Computed values

## calcium cadmium nitride Ca3CdN [Pm-3m]
r²SCAN results
largest local moment: 0.39 μ_B
magnetisation μ0M: 0.00 T
energy of the lowest non-ferromagnetic order relative to the ferromagnetic state: -97 meV per magnetic atom

## Mg3SbN [P63/mmc]
r²SCAN+rVV10 results
largest local moment: 0.17 μ_B
magnetisation μ0M: 0.02 T
magnitude of the spin polarization at the Fermi level: 45 %
energy of the lowest non-ferromagnetic order relative to the ferromagnetic state: 14 meV per magnetic atom

## SrEr2Mg5 intermetallic [P4/mmm]
r²SCAN results
remark: 4f moments left out; the magnetic order is undecided
largest local moment: 0.19 μ_B
magnetisation μ0M: 0.04 T
magnitude of the spin polarization at the Fermi level: 2 %
energy of the lowest non-ferromagnetic order relative to the ferromagnetic state: 1 meV per magnetic atom

## Ti4CoGa5 [P4/mmm]
r²SCAN results
largest local moment: 0.74 μ_B
magnetisation μ0M: 0.00 T
magnitude of the spin polarization at the Fermi level: 0.0 %
energy of the lowest non-ferromagnetic order relative to the ferromagnetic state: -1 meV per magnetic atom

## scandium titanium molybdenum nitride ScTiMoN [R3m]
r²SCAN results
remark: the magnetic order is undecided
largest local moment: 0.09 μ_B
magnetisation μ0M: 0.09 T
magnitude of the spin polarization at the Fermi level: 11 %
energy of the lowest non-ferromagnetic order relative to the ferromagnetic state: 2 meV per magnetic atom

## MnPtAl2 intermetallic [I4/mmm]
r²SCAN results
largest local moment: 3.31 μ_B
magnetisation μ0M: 0.00 T
magnitude of the spin polarization at the Fermi level: 0.0 %
energy of the lowest non-ferromagnetic order relative to the ferromagnetic state: -239 meV per magnetic atom

## double perovskite NbYbBa2O6
r²SCAN results
largest local moment: 0.94 μ_B

## FeBa2IO6 [Cm]
r²SCAN results
largest local moment: 3.58 μ_B
magnetisation μ0M: 0.00 T
energy of the lowest non-ferromagnetic order relative to the ferromagnetic state: -99.7 meV per magnetic atom

## NaLi2CoF6 [R3]
r²SCAN+U results
largest local moment: 3.14 μ_B
magnetisation μ0M: 0.00 T
energy of the lowest non-ferromagnetic order relative to the ferromagnetic state: -1 meV per magnetic atom

## CrSiSe3 [P312]
r²SCAN+rVV10 results
largest local moment: 3.08 μ_B
magnetisation μ0M: 0.33 T
magnitude of the spin polarization at the Fermi level: 87 %
energy of the lowest non-ferromagnetic order relative to the ferromagnetic state: 20 meV per magnetic atom

## Fe2Si [P-3m1]
r²SCAN results
largest local moment: 2.83 μ_B
magnetisation μ0M: 0.00 T
magnitude of the spin polarization at the Fermi level: 0.0 %
energy of the lowest non-ferromagnetic order relative to the ferromagnetic state: -27 meV per magnetic atom

## Ce2BiON [I-4m2]
r²SCAN results
largest local moment: 0.40 μ_B
magnetisation μ0M: 0.00 T
magnitude of the spin polarization at the Fermi level: 0.0 %
energy of the lowest non-ferromagnetic order relative to the ferromagnetic state: -18 meV per magnetic atom

## Sc3ZnC [Pm-3m]
r²SCAN results
largest local moment: 0.15 μ_B
magnetisation μ0M: 0.11 T
magnitude of the spin polarization at the Fermi level: 52 %
energy of the lowest non-ferromagnetic order relative to the ferromagnetic state: 12 meV per magnetic atom

## Gd3B2N3 [Cmmm]
r²SCAN results
remark: the magnetic order is undecided
largest local moment: 6.91 μ_B
magnetisation μ0M: 0.00 T
magnitude of the spin polarization at the Fermi level: 0.0 %
energy of the lowest non-ferromagnetic order relative to the ferromagnetic state: -5 meV per magnetic atom

## CrSb2S4Br [C2/m]
r²SCAN+rVV10 results
largest local moment: 2.77 μ_B
magnetisation μ0M: 0.00 T
energy of the lowest non-ferromagnetic order relative to the ferromagnetic state: -3 meV per magnetic atom

## Zr3Ga2 intermetallic [P4/mbm]
r²SCAN results
largest local moment: 0.57 μ_B
magnetisation μ0M: 0.00 T
magnitude of the spin polarization at the Fermi level: 0.0 %
energy of the lowest non-ferromagnetic order relative to the ferromagnetic state: -34 meV per magnetic atom

## Y3Th intermetallic [Pm-3m]
r²SCAN results
remark: the magnetic order is undecided
largest local moment: 0.11 μ_B
magnetisation μ0M: 0.05 T
magnitude of the spin polarization at the Fermi level: 17 %
energy of the lowest non-ferromagnetic order relative to the ferromagnetic state: 0.0 meV per magnetic atom

## NiAs-type MnSe [P63/mmc]
HSE06 results
largest local moment: 4.47 μ_B
magnetisation μ0M: 0.00 T
energy of the lowest non-ferromagnetic order relative to the ferromagnetic state: -123 meV per magnetic atom

## CoBaSi2O6 [Pmmm]
r²SCAN+U results
largest local moment: 2.45 μ_B
magnetisation μ0M: 0.00 T
energy of the lowest non-ferromagnetic order relative to the ferromagnetic state: -77 meV per magnetic atom

## Y2NPo [R-3m]
r²SCAN+rVV10 results
remark: the magnetic order is undecided
largest local moment: 0.05 μ_B
magnetisation μ0M: 0.04 T
magnitude of the spin polarization at the Fermi level: 0.0 %
energy of the lowest non-ferromagnetic order relative to the ferromagnetic state: 2 meV per magnetic atom

## protactinium sulfide PaS [Fm-3m]
r²SCAN results
largest local moment: 0.49 μ_B
magnetisation μ0M: 0.20 T
magnitude of the spin polarization at the Fermi level: 62 %
energy of the lowest non-ferromagnetic order relative to the ferromagnetic state: 8 meV per magnetic atom

## Y8C3I9 [C2/m]
r²SCAN+rVV10 results
remark: the magnetic order is undecided
largest local moment: 0.07 μ_B
magnetisation μ0M: 0.01 T
magnitude of the spin polarization at the Fermi level: 0.0 %

## lithium titanium telluride LiTiTe2 [P-3m1]
r²SCAN+rVV10 results
remark: the magnetic order is undecided
largest local moment: 0.92 μ_B
magnetisation μ0M: 0.12 T
magnitude of the spin polarization at the Fermi level: 99 %
energy of the lowest non-ferromagnetic order relative to the ferromagnetic state: 2 meV per magnetic atom

## yttrium titanium silicide YTiSi [P4/nmm]
r²SCAN results
largest local moment: 0.70 μ_B
magnitude of the spin polarization at the Fermi level: 31 %